Simulation summary

BSE on r2SCAN run on BeNF7 (R3m) finished: linear dichroism of the Be K edge = 18.600 Mb, depth of the Be K edge's first peak under the conduction band by the Bethe-Salpeter equation = 0.5 eV